Calculated properties

crystal  system  theory  remark  work of separation (at the weakest cut) [J/m²]
the hcp Ru(0001) / 3.5 H atoms per nm² / hcp Ru(0001) junction  listed from the bottom up, close-packed rows parallel  RPBE  the same calculation in r2SCAN missed its lab check; an idealized interface  4.31